First-principles data

When MoS₂/PtO₂ bilayer is calculated with r2SCAN+rVV10, the Eb is 18.0 meV/Å², the van der Waals gap is 2.99 Å and the interlayer dipole step is -0.0824 eV.
When tetragonal Cu₂ZnGeS₄(001) on a ferroelectric orthorhombic ZrO₂(100) substrate is calculated with r2SCAN+rVV10, the work of separation (WoS) is 0.910 J/m², the minimum interfacial distance is 2.00 Å and the dipole potential step across the interface is 0.179 eV.